At the RPBE//r2SCAN+rVV10 level, the reaction HF(g) → HF(surface, split or whole) on AlN (0001) face bearing NH3 on one in four first-layer Al atoms and NH2 on all the others, once it has adsorbed 4.0 HF/nm² (1.00 nm² cell) (remark: not checked against measurements; the polar slab has an unscreened field) shows a mean reaction energy (from zero up to this coverage) of -1.60 eV and a mean reaction energy (from 2.0 per nm² up to this coverage) of -1.60 eV.

According to DLPNO-CCSD(T)/CBS//B3LYP-D4 plus ωB97M-V/SMD solvation, the aqueous cleavage of the Si-C bond of Si(OH)3-C≡CH (a cluster model of a low-k film, as made or after a plasma) by HF2⁻ (3 further explicit waters, etchant at 1 mol/L, associative path) (remark: this method missed its lab check; B3LYP-D4 and ωB97M-V disagree, so the saddle may be misplaced) has a Gibbs energy barrier at 25 °C (largest rise from the reactants or any minimum reached first) of 60.8 kJ/mol and a log10 of the Eyring rate per bond in s⁻¹ (25 °C, 1 mol/L of etchant) of 2.1.